Simulation summary

compound & symmetry & system & functional & remark & result \\
\hline
Ti3Ru4Al & Pmmm & - & HSE06 & - & electronic DOS in a window of about ±0.2 eV centered on the Fermi energy 0.287 states/eV per atom \\
Ge2S2SeTe & #156 & - & LDA & - & electronic DOS in a window of about ±0.2 eV centered on the Fermi energy 0.402 states/eV per atom \\
BHf2Se MAX phase & - & using the Hf2CSe cell parameters & HSE12s+SOC & - & electronic DOS in a window of about ±0.2 eV centered on the Fermi energy 0.324 states/eV per atom \\
intermetallic TiPdNiIn & #216 & - & OFR2 & - & electronic DOS in a window of about ±0.2 eV centered on the Fermi energy 0.841 states/eV per atom; Fermi velocity averaged over the Fermi surface 3.135 10⁵ m/s \\
scandium arsenide (Sc2As) & #129 & - & r2SCAN & - & electronic DOS in a window of about ±0.2 eV centered on the Fermi energy 0.743 states/eV per atom \\
zirconium zinc antimonide (ZrZnSb2) & #38 & - & PBEsol & - & electronic DOS in a window of about ±0.2 eV centered on the Fermi energy 0.606 states/eV per atom; orientationally averaged unscreened plasma frequency 5.126 eV; ρ_0λ averaged over transport directions 12.50 10⁻¹⁶ Ω m² \\
barium copper tin antimonide (BaCuSnSb) & #63 & - & HSE06 & - & electronic DOS in a window of about ±0.2 eV centered on the Fermi energy 0.317 states/eV per atom \\
titanium tantalum niobium carbide (Ti2TaNbC4) & #99 & - & OFR2 & - & electronic DOS in a window of about ±0.2 eV centered on the Fermi energy 0.267 states/eV per atom \\
Ni5SnSb & P4/mmm & - & PBEsol & - & electronic DOS in a window of about ±0.2 eV centered on the Fermi energy 0.522 states/eV per atom; G_Hill 52.88 GPa; Young's modulus (Voigt–Reuss–Hill average) 143.4 GPa; elastic tensor component C11 199.8 GPa; elastic tensor component C12 141.9 GPa; elastic tensor component C13 148.5 GPa \\
MgRh5 & P-62m & -1% biaxial strain in the (0001) plane & N12 & - & electronic DOS in a window of about ±0.2 eV centered on the Fermi energy 1.283 states/eV per atom; strain energy per atom 3.818 meV atom⁻¹; average in-plane stress (tensile positive) -4.163 GPa \\
intermetallic RhPt2Mg3 & #123 & - & TPSS & - & electronic DOS in a window of about ±0.2 eV centered on the Fermi energy 0.260 states/eV per atom \\
WRu3Al2 & P4/mmm & -2% biaxial strain in the (100) plane & HISS & - & electronic DOS in a window of about ±0.2 eV centered on the Fermi energy 0.259 states/eV per atom; average in-plane stress (tensile positive) -9.297 GPa \\
Ag3Ga & Pm-3m & - & HSE12 & doubtful: the k-mesh, or the interpolation on it, may be too coarse & electronic DOS in a window of about ±0.2 eV centered on the Fermi energy 0.253 states/eV per atom; Fermi velocity averaged over the Fermi surface 13.52 10⁵ m/s \\
intermetallic Ti3Al & #139 & using the Ti3In cell parameters & HISS & - & electronic DOS in a window of about ±0.2 eV centered on the Fermi energy 0.595 states/eV per atom; Fermi velocity averaged over the Fermi surface 3.770 10⁵ m/s \\
Pt2Pd2Cd & Immm & - & HSE12 & - & electronic DOS in a window of about ±0.2 eV centered on the Fermi energy 0.407 states/eV per atom \\
intermetallic MoCuAl & #129 & - & r2SCAN-L & - & electronic DOS in a window of about ±0.2 eV centered on the Fermi energy 0.392 states/eV per atom \\
intermetallic MgScTi & #156 & - & PBEsol+SOC & - & electronic DOS in a window of about ±0.2 eV centered on the Fermi energy 1.071 states/eV per atom; Fermi velocity averaged over the Fermi surface 1.622 10⁵ m/s \\
intermetallic Cu2GaAl3 & #115 & - & r2SCAN+rVV10 & - & electronic DOS in a window of about ±0.2 eV centered on the Fermi energy 0.261 states/eV per atom \\
intermetallic Hf2Pt3 & #139 & - & r2SCAN & - & electronic DOS in a window of about ±0.2 eV centered on the Fermi energy 0.402 states/eV per atom \\
CdSnZn2Te4 & C2/m & +1% biaxial strain in the (010) plane & r2SCAN+SOC & - & electronic DOS in a window of about ±0.2 eV centered on the Fermi energy 0.149 states/eV per atom \\
niobium telluride (NbTe2) & #160 & - & HSEsol & - & electronic DOS in a window of about ±0.2 eV centered on the Fermi energy 0.758 states/eV per atom; Fermi velocity averaged over the Fermi surface 3.255 10⁵ m/s \\
Fe3PtNi2 & P3m1 & - & PBEsol & - & electronic DOS in a window of about ±0.2 eV centered on the Fermi energy 0.948 states/eV per atom; DOS spin polarization near E_F -60.92 %; maximum local spin moment 2.730 μ_B \\
Ti2InGa & P4/mmm & - & PBEsol & - & electronic DOS in a window of about ±0.2 eV centered on the Fermi energy 0.761 states/eV per atom; Fermi velocity averaged over the Fermi surface 3.222 10⁵ m/s \\
W & #191 & - & PBEsol & - & electronic DOS in a window of about ±0.2 eV centered on the Fermi energy 1.262 states/eV per atom; Fermi velocity averaged over the Fermi surface 3.776 10⁵ m/s \\
intermetallic PtZn & #129 & - & WC & - & electronic DOS in a window of about ±0.2 eV centered on the Fermi energy 0.388 states/eV per atom; Fermi velocity averaged over the Fermi surface 6.782 10⁵ m/s \\
zirconium germanide (ZrGe) & #63 & - & WC & - & electronic DOS in a window of about ±0.2 eV centered on the Fermi energy 0.357 states/eV per atom; Fermi velocity averaged over the Fermi surface 4.163 10⁵ m/s \\
Nb5Mo3 & P4/mmm & - & vdW-DF2 & - & electronic DOS in a window of about ±0.2 eV centered on the Fermi energy 0.908 states/eV per atom \\
MAX-phase CGaNb2 & - & biaxially strained by -1.2% in the (11-20) plane & r2SCAN+D3(BJ)-ATM & - & electronic DOS in a window of about ±0.2 eV centered on the Fermi energy 0.417 states/eV per atom; strain energy per atom 4.633 meV atom⁻¹; average in-plane stress (tensile positive) -4.482 GPa \\
ScRhCuAu & Pmmm & - & r2SCAN+SOC & - & electronic DOS in a window of about ±0.2 eV centered on the Fermi energy 0.136 states/eV per atom \\
niobium oxide (NbO) & #129 & - & WC & - & electronic DOS in a window of about ±0.2 eV centered on the Fermi energy 0.731 states/eV per atom; Fermi velocity averaged over the Fermi surface 3.349 10⁵ m/s \\
La2BiSb2 & Immm & - & PBEsol & - & electronic DOS in a window of about ±0.2 eV centered on the Fermi energy 0.586 states/eV per atom; G_Hill 30.33 GPa; Young's modulus (Voigt–Reuss–Hill average) 77.92 GPa; Poisson's ratio (Hill) 0.284; speed of sound (longitudinal, polycrystalline) 3.569 km/s; aggregate shear-wave velocity V_S 1.959 km/s \\
tin selenide (Sn2Se3) & #166 & - & optB88-vdW & - & electronic DOS in a window of about ±0.2 eV centered on the Fermi energy 0.458 states/eV per atom; G_Hill 9.64 GPa; Young's modulus (Voigt–Reuss–Hill average) 26.55 GPa; elastic tensor component C11 71.27 GPa; elastic tensor component C12 30.74 GPa; elastic tensor component C13 25.06 GPa \\